* S_O near the interface of monolayer MoS$_{2}$ capped with amorphous HfO$_{2}$, 0.9 Å into the amorphous HfO2 from interface 2, at a site bonded to 3 Hf: HISS (remark: one site in one model; one charge is only metastable; includes a wider rearrangement of the stack; not converged with the cell's size; an unsure charge correction; the same calculation in HSE06 missed its lab check) transition level above valence band of monolayer MoS2 (+6/+4) 2.33 eV